With PW6B95-D3(BJ)//ωB97X-D3(BJ), we obtain for the pre-reactive complex of WOF₄ and N₂H₄ in their gas-phase addition to form W(NH₂NH)(OH)F₄ (singlet state) (remark: not checked against measurements) an enthalpy at 298 K relative to the separated reactants of -76.3 kJ/mol.
With PBE0-D3(BJ)//ωB97X-D3(BJ), we obtain for the product complex for the gas-phase ligand-exchange reaction InCl₃ + Si₂H₆ → InHCl₂ + SiH₃SiH₂Cl (singlet state) (remark: not checked against measurements) an enthalpy at 298 K relative to the separated reactants of -39.2 kJ/mol.
With PBE0-D3(BJ)//ωB97X-D3(BJ), we obtain for the reactant complex of the gas-phase oxygen transfer RhCp + N2O → RhOCp + N2 (triplet spin state) (remark: not checked against measurements) an enthalpy at 298 K relative to the separated reactants of -80.9 kJ/mol.
Calculations on the pre-reaction complex of the gas-phase ligand exchange SiCl(CH₃)₃ + AlCl₃ → SiCl₂(CH₃)₂ + Al(CH₃)Cl₂ (singlet state) with ωB97M-V//ωB97X-D3(BJ) (remark: not checked against measurements) yield an enthalpy at 298 K relative to the separated reactants of -69.8 kJ/mol.
Calculations on the pre-reaction complex of the gas-phase ligand exchange SiH₂Cl₂ + AlH₃ → SiH₃Cl + AlH₂Cl (singlet state) with PBE0-D3(BJ)//ωB97X-D3(BJ) (remark: not checked against measurements) yield an enthalpy at 298 K relative to the separated reactants of -37.8 kJ/mol.
Calculations on the product complex for the gas-phase ligand-exchange reaction NbCl₅ + AlH(CH₃)₂ → NbHCl₄ + Al(CH₃)₂Cl (singlet state) with PW6B95-D3(BJ)//ωB97X-D3(BJ) (remark: not checked against measurements) yield an enthalpy at 298 K relative to the separated reactants of -141.9 kJ/mol.
Calculations on an intermediate of the gas-phase ligand exchange Rh(cod)Cp + AlH3 → RhH(cod) + AlH2Cp (singlet, with both the old and the new bonds; cod: 1,5-cyclooctadiene) with ωB97M-V//ωB97X-D3(BJ) (remark: not checked against measurements) yield an enthalpy at 298 K relative to the separated reactants of -53.4 kJ/mol.
Calculations on the prereaction complex for the insertion ZnCl₂(g) + SiF₂(g) → Zn(SiClF₂)Cl(g) (singlet state) with PBE0-D3(BJ)//ωB97X-D3(BJ) (remark: not checked against measurements) yield an enthalpy at 298 K relative to the separated reactants of -40.1 kJ/mol.
Calculations on a reaction intermediate of CuCl + AlH₃ → CuH + AlH₂Cl (ligand exchange, gas phase) (2S+1 = 1, bonds present: old and new, off-path structure) with ωB97M-V//ωB97X-D3(BJ) (remark: not checked against measurements) yield an enthalpy at 298 K relative to the separated reactants of -179.8 kJ/mol.
Calculations on the product complex for the gas-phase ligand-exchange reaction HfCl₄ + Si₂H₆ → HfHCl₃ + SiH₃SiH₂Cl (singlet state) with ωB97M-V//ωB97X-D3(BJ) (remark: not checked against measurements) yield an enthalpy at 298 K relative to the separated reactants of 84.5 kJ/mol.
With PW6B95-D3(BJ)//ωB97X-D3(BJ), we obtain for an intermediate of the gas-phase ligand exchange Rh(cod)Cp + AlCl3 → Rh(cod)Cl + AlCpCl2 (singlet, with both the old and the new bonds; cod: 1,5-cyclooctadiene) (remark: not checked against measurements) an enthalpy at 298 K relative to the separated reactants of -51.8 kJ/mol.
Calculations on the encounter complex of CuI and HCl en route to the oxidative-addition product CuHClI in the gas phase (singlet state) with PBE0-D3(BJ)//ωB97X-D3(BJ) (remark: not checked against measurements) yield an enthalpy at 298 K relative to the separated reactants of -70.8 kJ/mol.
With PW6B95-D3(BJ)//ωB97X-D3(BJ), we obtain for the post-reaction complex of the abstraction MoBr₄ + H → MoBr₃ + HBr in the gas phase (total spin 3/2) (remark: not checked against measurements) an enthalpy at 298 K relative to the separated reactants of -91.7 kJ/mol.
Calculations on the reactant complex of the gas-phase oxidative addition CoCp(CO) + NH3 → CoH(NH2)Cp(CO) (triplet spin state) with PBE0-D3(BJ)//ωB97X-D3(BJ) (remark: not checked against measurements) yield an enthalpy at 298 K relative to the separated reactants of -52.6 kJ/mol.
With r2SCAN-D4//ωB97X-D3(BJ), we obtain for an intermediate of the gas-phase ligand exchange Pt(CH3)3Cp + AlH3 → PtH(CH3)2Cp + AlH2(CH3) (singlet state, after bond formation but before bond cleavage) (remark: not checked against measurements) an enthalpy at 298 K relative to the separated reactants of -46.3 kJ/mol.
With r2SCAN-D4//ωB97X-D3(BJ), we obtain for the reactant complex of the gas-phase abstraction CuCl + SiH3 → Cu + SiH3Cl (S = 1/2) (remark: not checked against measurements) an enthalpy at 298 K relative to the separated reactants of -151.1 kJ/mol.